When Sc3InN4 (C2/m) (-1.5% biaxial strain in the (001) plane) is calculated with SevenNet-0 (machine-learned potential), the mean atomic volume is 11.6 Å3/atom.

We ran DFT (PBEsol) on In3Ga2AlN6 (#156) (+1.5% [11-20] uniaxial strain) and found that its strain energy per atom is 1.705 meV atom⁻¹ and its uniaxial stress (+ tensile, − compressive) is 2.832 GPa.

When NaAsF6 (#225) is calculated with GLLB-SC, the calculated bandgap is 9.14 eV.

When ordered MnS0.5Se0.5 (#99) (+1.5% equibiaxial strain in (001), other strain components zero) is calculated with rVV10, the highest spin moment of any atom is 3.447 μB, the strain energy per atom is 2.414 meV atom⁻¹ and the average in-plane stress (σxx + σyy)/2 (tensile > 0) is 1.193 GPa.

We ran SevenNet-l3i5 (machine-learned potential) on NaBrF6 (#148) and found that its lowest optical phonon frequency at Γ (imaginary shown as negative) is -45.04 1/cm.

When Cs3ZnBr5 (#140) is calculated with r2SCAN meta-GGA, the mean atomic volume is 39.6 Å3/atom.

We ran r2SCAN meta-GGA on LiBiTeO6 (#74) (biaxially strained by +1.5% in the (001) plane) and found that its a-axis length is 7.390 angstrom, its b-axis lattice constant is 7.450 angstrom, its c-axis length is 10.27 angstrom, its mass density is 5.164 g/cm^3, its average nearest-neighbor distance ⟨dNN⟩ is 2.015 angstrom and its minimum first-shell distance around O is 1.912 angstrom.

We ran DFT (PBE) on ordered Sn0.25Ge0.625Si0.125 (#156) (+3.38% [11-20]/[1-100] shear strain) and found that its strain energy per atom is 3.363 meV atom⁻¹ and its stress in shear is 1.197 GPa.

When AgTlTeO3 (#45) (+2.25% [100]/[010] shear strain) is calculated with rev-vdW-DF2, the average electron effective mass is 0.58 m0.

When La5N4P (C2/m) is calculated with DFT (PBEsol), the mean atomic volume is 19.9 Å3/atom.

We ran EAM (force field) on FePt2Ni (#123) (remark: without LO-TO splitting) and found that its top zone-centre optical mode is 240 1/cm.

We ran DFT (PBE) on hexagonal BN (-1% [11-20] uniaxial strain) (remark: doubtful) and found that its hole effective mass (harmonic mean over directions) is 0.944 m0.